DFT results

At the BEEF-vdW on rev-vdW-DF2 geometries level, an ordered monolayer of the aminosilane C22H49NSi (O-H* + R-SiMe2(NMe2) → O-SiMe2R* + HNMe2, R = octadecyl) on hydroxylated rutile SnO2(110), with 4.7 terminal OH and 4.7 bridging OH per nm² (2.33 molecules per nm², 1 per cell) (remark: this kind of calculation missed its lab check; sensitive to the slab's thickness; such changes were mostly too negative) shows a coating-induced vacuum level shift without band bending of -0.21 eV.
According to rev-vdW-DF2, an ordered monolayer of the alkyne C8H6 (R-C≡CH → RCC* + ½ H2, R = phenyl) on (111) face of bare nickel (3.85 molecules per nm², 2 per cell) (remark: this kind of calculation missed its lab check; such changes were mostly too negative) has a work function difference (coated minus uncoated) of -1.35 eV.